Calculated properties

monoclinic Ga2O3, molybdenum dopant on a gallium site, charge +2, spin 1/2, on the Ga site with 6 O at a mean 2.00 Å, about Cs symmetry, nucleus: Mo with 6 O at 1.90 to 2.09 Å, part of the defect and with the most spin | PBEsol on HSE06 geometries | net unpaired spin inside the atomic Voronoi polyhedron 0.762 electrons
baddeleyite-type HfO2, lutetium–indium complex (Lu_Hf–In_Hf), charge -1, spin 1/2, about C1 symmetry, nucleus: O with 3 Hf at 2.05 to 2.15 Å, 2.65 Å from the atom with the most spin | HSE06 hybrid DFT (remark: this charge is never the stable one) | Fermi contact hyperfine coupling a_iso of ¹⁷O -15.0 MHz | anisotropic ¹⁷O hyperfine coupling constant b (A∥ = a + 2b) -13.3 MHz | ¹⁷O quadrupolar coupling constant CQ -1.47 MHz | electric field gradient asymmetry parameter 0.67 | net unpaired spin inside the atomic Voronoi polyhedron 0.077 electrons | PAW-sphere s spin population of the atom 0.002 electrons
P on Zr's site in amorphous ZrB2, mean over sites | r2SCAN meta-GGA (remark: not checked against measurements; a learned potential made the glass) | formation energy of the substitutional atom, bulk P and Zr references 3.01 eV
hydroxylated wurtzite ZnO(0001) (5.6 bridging OH per nm²) with adsorbed F2, coverage 0.92 per nm², reacted: split into 2 × F (on Zn), 1 F-F bond opened | r²SCAN+rVV10 (remark: a self-trapped state could be lower; the gap nearly closes, so it's sensitive to the cell and method; the slab has an unscreened polarization field) | shortest bond length between an F atom of the adsorbate and an Zn atom of the surface 2.14 Å
bare Pt(111), surface Pt atom (bonded to H and 9 Pt; level with the adsorbate-free surface's top heavy atom; one of 2 alike) beside reacted SiH(NMe2)3 (split into C6H18N3Si (on Pt) and H (on Pt)), coverage 0.94 per nm² | r²SCAN ΔSCF on r²SCAN+rVV10 geometries (remark: its lab check passed, but had no case like this; other products may be lower) | binding energy of the Pt 4f7/2 photoemission line (zero at the Fermi level, calibrated using one measured line) 70.90 eV | binding energy offset of the platinum 4f7/2 photoemission peak from the substrate's own peak -0.16 eV | Pt 4f7/2 initial-state shift vs. the substrate line -0.38 eV | final-state relaxation term in BE(Pt 4f7/2) − BE(substrate Pt 4f7/2) 0.22 eV
Al2Au in Fm-3m, iron dopant on a gold site | optB86b-vdW on r²SCAN geometries (remark: not checked against measurements) | defect formation energy of dissolved Fe, chemical potentials fixed by bulk Fe and bulk Au 1.13 eV
bare p(2x2) Ge(100) slab with buckled Ge–Ge dimers, band of the Ge-O stretch of O bonded to Ge and Mo (one mode per cell) at the reacting site before the step MoO2Cl* → MoO2* + Cl* (earlier: MoO2Cl2 dissociates at its bond to Cl), 1.3 nm² cell | rev-vdW-DF2 | mean internuclear distance r of the bonds taking part in the stretch 1.927 Å
gas-phase abstraction from the antimony complex Sb(N(CH3)2)3 by O, yielding Sb(CH3NCH2)(N(CH3)2)2 and OH | transition-state theory with Eckart tunneling on ωB97M-V//ωB97X-D3(BJ) (remark: in ωB97M-V at 300 °C it's limited by collisions, so only an upper bound; overstated, as the saddle lies below the reactants; the pair may be trapped as a complex) | log10 of the per-collision reaction probability at 100 °C in the high-pressure limit 0.0 | log10 of the per-collision reaction probability at 200 °C in the high-pressure limit 0.0 | log10 of the per-collision reaction probability at 300 °C in the high-pressure limit 0.0 | log10 of the per-collision reaction probability at 400 °C in the high-pressure limit 0.0